At the optB88-vdW on rev-vdW-DF2 geometries level, an ordered monolayer of the carboxylic acid C7H6O2 (R-COOH → RCOO* + H*, R = phenyl, H* on a surface anion) on bare RuO<sub>2</sub>(110) surface (surface density 3.4 molecules per nm², 2 in each cell) (remark: not checked against measurements; r2SCAN+rVV10's magnetism here may be an artefact; without spin, though the layer may be magnetic) shows a reaction energy per molecule relative to the uncoated surface and gas-phase molecules (negative = favorable) of -2.79 eV.

At the rev-vdW-DF2 level, an ordered monolayer of the carboxylic acid C7H6O2 (R-COOH → RCOO* + H*, R = phenyl, H* on a surface anion) on clean β-Ga<sub>2</sub>O<sub>3</sub>(010) slab (surface density 2.91 molecules per nm², 2 in each cell) (remark: not checked against measurements; the uncoated surface has a lower, rebuilt form) shows a reaction energy per molecule relative to the uncoated surface and gas-phase molecules (negative = favorable) of -2.83 eV and an area-normalized reaction energy with respect to the uncoated substrate and the vapor (negative values favorable) of -8.2 eV/nm².

According to r²SCAN+rVV10 on rev-vdW-DF2 geometries, an ordered monolayer of the thiol C6H6S (R-SH → RS* + H*, R = phenyl, H* on a surface anion) on bare AlN(10-10) surface (surface density 2.59 molecules per nm², 2 in each cell) (remark: not checked against measurements) has a reaction energy per molecule relative to the uncoated surface and gas-phase molecules (negative = favorable) of -3.74 eV.

According to BEEF-vdW on rev-vdW-DF2 geometries, an ordered monolayer of the thiol C11H24S (R-SH → RS* + H*, R = undecyl, H* on a surface anion) on bare rutile TiO2(110) (2.61 molecules per nm², 1 per cell) (remark: not checked against measurements; sensitive to the slab's thickness) has a reaction energy per molecule relative to the uncoated surface and gas-phase molecules (negative = favorable) of -1.09 eV.

At the r²SCAN+rVV10 on rev-vdW-DF2 geometries level, an ordered monolayer of the silanetriol C4H12O3Si (O-H* + R-Si(OH)3 → O-Si(OH)2R* + H2O, R = butyl) on hydroxylated rutile SnO2(110), with 4.7 terminal OH and 4.7 bridging OH per nm² (3.11 molecules per nm², 2 per cell) (remark: not checked against measurements; sensitive to the slab's thickness; the silanes aren't cross-linked; includes a rearrangement of the surface) shows a reaction energy per molecule relative to the uncoated surface and gas-phase molecules (negative = favorable) of -0.86 eV.

According to rev-vdW-DF2, an ordered monolayer of the phosphonic acid C7H9O3P (R-PO(OH)2 → RPO3H* + ½ H2, R = benzyl) on bare Co(0001) (4.76 molecules per nm², 2 per cell) (remark: not checked against measurements) has a reaction energy per molecule relative to the uncoated surface and gas-phase molecules (negative = favorable) of -2.16 eV, an area-normalized reaction energy with respect to the uncoated substrate and the vapor (negative values favorable) of -10.3 eV/nm² and a surface work function prior to functionalisation of 5.23 eV.

At the optB88-vdW on rev-vdW-DF2 geometries level, an ordered monolayer of the silanetriol C12H28O3Si (O-H* + R-Si(OH)3 → O-Si(OH)2R* + H2O, R = dodecyl) on hydroxylated α-phase Al<sub>2</sub>O<sub>3</sub> (1-102) bearing 4.1/nm² terminal OH and 4.1/nm² bridging OH (surface density 4.11 molecules per nm², 1 in each cell) (remark: not checked against measurements; the silanes aren't cross-linked; protons moved, so the layer isn't quite the equation's product) shows a reaction energy per molecule relative to the uncoated surface and gas-phase molecules (negative = favorable) of -3.16 eV.

According to BEEF-vdW on rev-vdW-DF2 geometries, an ordered monolayer of the thiol C11H24OS (R-SH → RS* + ½ H2, R = 11-hydroxyundecyl) on (111) face of bare iridium (surface density 3.93 molecules per nm², 1 in each cell) (remark: not checked against measurements; a thicker slab probably binds a little more strongly) has a reaction energy per molecule relative to the uncoated surface and gas-phase molecules (negative = favorable) of -2.14 eV.

According to BEEF-vdW on rev-vdW-DF2 geometries, an ordered monolayer of the phosphonic acid C12H24F3O3P (R-PO(OH)2 → RPO3H* + ½ H2, R = 12,12,12-trifluorododecyl) on bare TiN(100) surface (surface density 4.48 molecules per nm², 2 in each cell) (remark: not checked against measurements) has a reaction energy per molecule relative to the uncoated surface and gas-phase molecules (negative = favorable) of -3.37 eV and a surface work function prior to functionalisation of 3.14 eV.

At the rev-vdW-DF2 level, an ordered monolayer of the carboxylic acid C8H8O2 (R-COOH → RCOO* + ½ H2, R = benzyl) on bare NiAl(110) surface (surface density 3.46 molecules per nm², 2 in each cell) (remark: not checked against measurements) shows a reaction energy per molecule relative to the uncoated surface and gas-phase molecules (negative = favorable) of -1.95 eV, an area-normalized reaction energy with respect to the uncoated substrate and the vapor (negative values favorable) of -6.7 eV/nm² and a surface work function prior to functionalisation of 4.91 eV.

According to rev-vdW-DF2, an ordered monolayer of the phosphonic acid C6H2F5O3P (R-PO(OH)2 → RPO3H* + ½ H2, R = pentafluorophenyl) on (100) face of bare copper (surface density 3.94 molecules per nm², 2 in each cell) (remark: not checked against measurements) has a reaction energy per molecule relative to the uncoated surface and gas-phase molecules (negative = favorable) of -2.07 eV, an area-normalized reaction energy with respect to the uncoated substrate and the vapor (negative values favorable) of -8.2 eV/nm² and a surface work function prior to functionalisation of 4.84 eV.

At the rev-vdW-DF2 level, an ordered monolayer of the amine C12H27N (R-NH2 → RNH2*, R = dodecyl) on theta-TaN(0001) terminated by Ta (surface density 3.84 molecules per nm², 2 in each cell) (remark: not checked against measurements; the uncoated surface has a lower, rebuilt form) shows a reaction energy per molecule relative to the uncoated surface and gas-phase molecules (negative = favorable) of -2.10 eV and an area-normalized reaction energy with respect to the uncoated substrate and the vapor (negative values favorable) of -8.1 eV/nm².